Calculated properties

[HSE06 on r²SCAN geometries] low-density non-crystalline InGaZnO4 (mass density 5.24 g/cm³), In atom (with a share of the trapped electrons; neighbours O at 2.08, 2.16 and 2.22 Å; nearest metal In at 2.86 Å; 2.65 Å from the defect) at interstitial H (charge -1; as a hydroxyl; nearest metals Zn at 2.4 Å, In at 2.6 Å, In at 3.0 Å, Ga at 3.2 Å and Ga at 3.2 Å) (remark: such values missed their lab check, which had only other elements; a learned potential made the glass; metals trap two of the electrons, and in HSE06 such forms are almost never as stable as charge +1; includes a lasting rearrangement of the glass): ¹¹⁵In quadrupolar coupling constant C_Q = -394 MHz, η_Q = 0.55